DFT results

PBEsol predicts that FePtNiSi3 (iron platinum nickel silicide) [Pmm2, No. 25] has a minimum optical phonon frequency ω_min at the Γ point (imaginary modes negative) of 104.0 cm⁻¹.

PBEsol predicts that NaBeAs (sodium beryllium arsenide) [P63/mmc, No. 194] (-2% biaxial strain in the (10-10) plane) has a minimum optical phonon frequency ω_min at the Γ point (imaginary modes negative) of 70.85 cm⁻¹, a one-third of the trace of the high-frequency dielectric tensor of 8.455 and a static refractive index n(0) averaged over directions of 2.908.

r2SCAN+D3(BJ) predicts that B2Cl3I3 [P-6, No. 174] (at 1.5 GPa) has a mean atomic volume of 30.0 Å^3/atom.

GFN1-xTB (tight binding) predicts that In4As3Sb [R3m, No. 160] has a mean atomic volume of 29.7 Å^3/atom.